crystal, space group, system, method, result
SrAuMnAs2, I-4m2, -, DFT-PBEsol, formation energy from the elements -0.50 eV per atom
MoB2, P63/mmc, "+2.25% uniaxial strain along [1-100], other dimensions held", DFT-r2SCAN, N(E) within ~0.4 eV of EF 0.275 states/eV per atom; elastic strain energy 8.163 meV per atom; uniaxial stress σ (positive in tension) 12.52 GPa
SrSnHfZrO₆, R3m, -, DFT-PBE, cell volume per atom 14.7 A^3/atom
KMgAs, P4/nmm, -, GW (G0W0 from LDA), theoretical energy band gap 1.83 eV